DFT results

crystal; symmetry; functional; d(log moment)/d(log volume); bulk modulus (K) [GPa]
LaNi4Ir; Cmmm, orthorhombic; r²SCAN; 3.60; 158